compound & space group & case & functional & remark & result \\
\hline
w-aluminum nitride & - & O interstitial defect, spin-1/2 center with charge -1, near-Cs symmetry & r2SCAN on HSE06 geometries & this charge is never the stable one & N↑ − N↓ summed over all Al atoms 0.03 electrons; N↑ − N↓ summed over all N atoms 0.73 electrons; N↑ − N↓ summed over all O atoms 0.24 electrons \\
α-Al2O3 & R-3c & Cu on Al's site, charge 0, spin 1, about C3 symmetry & HSE06 & - & N↑ − N↓ summed over all Al atoms 0.00 electrons; N↑ − N↓ summed over all Cu atoms 1.08 electrons; N↑ − N↓ summed over all O atoms 0.92 electrons \\